D022 Al$_{3}$Ti [I4/mmm, no. 139], D022 structure
functional: r2SCAN + Boltzmann transport
remark: this method missed its lab check
phonon-limited electron mean free path at 295 K along the a axis, calculated as ρλ divided by the phonon-limited resistivity: 15.2 nm
electron mean free path λ along c at 295 K, from the ρλ product and the phonon-limited resistivity: 15.1 nm
a-axis electron mean free path at 295 K (current-weighted average): 16.5 nm
current-weighted average electronic mean free path in the c direction at 295 K: 15.6 nm

Ge monovacancy in free-standing puckered GeSe monolayer
functional: r2SCAN+rVV10 + spin-orbit coupling
remark: an unsure charge correction; such values missed their lab check
(+2/0) level relative to the valence band maximum: -0.51 eV
(+2/0) level's depth below the conduction band minimum: 2.07 eV
ε(+2/0) vs. vacuum: -5.48 eV
(0/-2) level relative to the valence band maximum: 0.93 eV
(0/-2) level's depth below the conduction band minimum: 0.64 eV
ε(0/-2) vs. vacuum: -4.04 eV

aqueous cleavage of the Si-O bond of Si(OH)2-O in the ring Si(OH)2O(Si(OH)2O)3 (a cluster model of SiO2) by H3PO4, 3 further explicit waters, etchant at 1 mol/L, associative path
functional: LC-ωPBE-D3(BJ)/SMD//B3LYP-D4
remark: this method missed its lab check
Gibbs energy change ΔG for forming the prereaction complex from the separated reactants at 25 °C: -9.0 kJ/mol
activation free energy from the separated reactants to the first transition state (Si–O bond formation) at 25 °C: 45.7 kJ/mol
free energy of the adduct intermediate relative to the isolated reactants at 25 °C: 40.1 kJ/mol
Gibbs free energy ΔG at 25 °C of the second transition state, in which the Si–O bond breaks and H is transferred, referenced to infinitely separated reactants: 56.6 kJ/mol
ΔG of the product complex vs. separated reactants (25 °C): 12.0 kJ/mol

the gas-phase dissociation AlCl2(NiPr2) → AlCl2 + NiPr2
functional: ωB97M-V//ωB97X-D3(BJ)
remark: not checked against measurements
bond dissociation energy (BDE) at 0 K: 4.01 eV